First-principles data

BaHgF$_{2}$Cl$_{2}$ (#166) / PET-OMAD-S+D3(BJ) (machine-learned potential) / lowest optical phonon frequency at Γ (imaginary shown as negative): -111.4 1/cm
ordered Hg$_{0.5}$Zn$_{0.5}$Te (#156) / WC / lowest optical phonon frequency at Γ (imaginary shown as negative): 25.41 1/cm
SrMnSn$_{2}$ (#139) / MACE-MPA-0 (machine-learned potential) (remark: not the ground state) / lowest optical phonon frequency at Γ (imaginary shown as negative): 13.74 1/cm
Nb$_{2}$W$_{5}$ (#12) / MACE-MPA-0 (machine-learned potential) / lowest optical phonon frequency at Γ (imaginary shown as negative): 136.6 1/cm
AuCu3-type YIn3 (Pm-3m) / r2SCAN meta-GGA / lowest optical phonon frequency at Γ (imaginary shown as negative): 90.66 1/cm
ordered W$_{0.5}$Mo$_{0.5}$S$_{2}$ (#187), +0.75% (0001) biaxial strain / PBE+D3(BJ) / lowest optical phonon frequency at Γ (imaginary shown as negative): 32.10 1/cm / average electronic part of the relative permittivity: 12.28
KTaO$_{3}$ (potassium tantalum oxide) (#221), ε$_{biax}$ = +2.4% in the (111) plane, all other strains zero / DFT (PBEsol) (remark: doubtful) / lowest optical phonon frequency at Γ (imaginary shown as negative): -134.2 1/cm
rock-salt TaC (Fm-3m), +3% uniaxial strain along [001], other dimensions held / DFT (PBEsol) / lowest optical phonon frequency at Γ (imaginary shown as negative): 461.5 1/cm
ordered VGe$_{0.5}$Sn$_{0.5}$ (#160) / SevenNet-0 (machine-learned potential) / lowest optical phonon frequency at Γ (imaginary shown as negative): 66.37 1/cm
La$_{2}$Sc$_{3}$N$_{5}$ (#71) / PET-OMAD-S (machine-learned potential) / lowest optical phonon frequency at Γ (imaginary shown as negative): -55.99 1/cm
LaMgSi (#109) / MACE-MPA-0 (machine-learned potential) / lowest optical phonon frequency at Γ (imaginary shown as negative): 68.21 1/cm
ordered WS$_{1.5}$Te$_{0.5}$ (#26), -3.6% axial strain along [100] at fixed cross-section / PBE+D3(BJ) / lowest optical phonon frequency at Γ (imaginary shown as negative): 29.78 1/cm / average electronic part of the relative permittivity: 13.31 / directionally averaged long-wavelength refractive index: 3.649